## MnCoPt₂ (space group Pmmm)
DFT-LDA results
total magnetic moment per atom: 0.0 Bohr magnetons per atom

## LiCo2O4 (space group P2/m), +1.5% uniaxial strain along [010], other dimensions held
GGA-PBE results
remark: doubtful
total magnetic moment per atom: 0.1 Bohr magnetons per atom

## IrCo₂Al (space group P4/mmm)
SCAN results
remark: doubtful
total magnetic moment per atom: 0.7 Bohr magnetons per atom

## MnFePtNi (space group Pmmm), +2.4% uniaxial strain along [100]
DFT-LDA results
total magnetic moment per atom: 1.6 Bohr magnetons per atom